RPBE run on W self-diffusion along the Σ13 (431)[-111] symmetric tilt grain boundary in bcc W (remark: the same calculation in r2SCAN missed its lab check) finished: formation energy of the W vacancy = 2.11 eV, formation energy of the W self-interstitial = 2.55 eV